HSE06 (relaxed in HSE06) run on Cl on O's site in amorphous InGaZnO4 of low density (5.53 g/cm³), at an O site originally bonded to Zn at 2.07 Å, In at 2.09 Å, In at 2.15 Å, Zn at 2.17 Å (remark: a learned potential made the glass; not checked against measurements; one site in one model; includes a lasting rearrangement of the glass) finished: Fermi level, counted upwards from the conduction band minimum, at which the ion takes two electrons and parts into a neutral O vacancy and a distant ion (charge +1) = 0.31 eV
HISS run on substitutional F on the O site in amorphous In-Ga-O (In:Ga = 3:1), O site originally coordinated by Ga (2.01 Å) and three In (2.07, 2.08 and 2.28 Å) (remark: a learned potential made the glass; not checked against measurements; one site in one model) finished: Fermi level, counted upwards from the conduction band minimum, at which the ion takes two electrons and parts into a neutral O vacancy and a distant ion (charge +1) = 0.38 eV